| formula | symmetry | theory | result |
|---|---|---|---|
| orthorhombic NaLiPo | Pnma, orthorhombic | r²SCAN shifted to the HSE06 gap + SOC | refractive index in the long-wavelength limit 2.53; optical dielectric constant 6.38; real part of the complex refractive index at 589 nm 2.81; optical anisotropy Δn in the long-wavelength limit 0.017; optical anisotropy Δn (589 nm) 0.042; direct absorption onset at α = 1 μm⁻¹ 1.42 eV |
| cubic Ra-Au compound Ra<sub>4</sub>Au | Pm-3m, cubic | r²SCAN | gold electric field gradient (V<sub>zz</sub>) 0.00 ×10²¹ V/m² |